Computed values

YRu₃Ni₂ in P6/mmm, No. 191
functional: PBEsol+DMFT
theoretical E_g: 0.00 eV

C₁₆H₁₁BrO in P2₁/c, No. 14
functional: HISS
theoretical E_g: 2.90 eV

FeGa₁₂ in Im3̄, No. 204
functional: PBEsol+DMFT
theoretical E_g: 0.00 eV

K₂Cd₂STeSe in Cm, No. 8, +1.5% biaxial strain in the (001) plane, other dimensions held
functional: HSE
theoretical E_g: 2.17 eV

BaMn₂Al₂ in I4/mmm, No. 139, on the lattice of BaMn2Sn2
functional: HSE12
theoretical E_g: 0.00 eV

B1 PbS
functional: GW (G0W0@PBE)
theoretical E_g: 0.72 eV
experiment: band gap = 0.42 eV (NaCl type, 300 K, direct)

SrAg₂SiTe₃Se in P1, No. 1
functional: HSE
theoretical E_g: 0.73 eV

PbSi₇C₃Ge₅ in R3m, No. 160, at 4 GPa
functional: r²SCAN
theoretical E_g: 0.00 eV

NbAuGa in P6₃/mmc, No. 194
functional: AM05
theoretical E_g: 0.00 eV

Ti₃Au in Pm3̄n, No. 223, on the lattice of Zr3Au
functional: HSE
theoretical E_g: 0.00 eV
experiment: unstrained Ti3Au (A15, Pm-3n): band gap = 0 eV (a metal, no gap)

alpha-Fe2O3 in R-3c
functional: HSE12s
theoretical E_g: 3.35 eV
experiment: band gap = 2.2 eV (α, pure)

Cs2SnCl4I2 in I4/mmm
functional: HSE
theoretical E_g: 2.60 eV